DFT results

Crystal, Space group, System, Functional, Total magnetic moment per atom [μB/atom]
Fe6PtNi, P4/mmm, P4/mmm order with 67% unlike pairs, DFT-r2SCAN, 2.31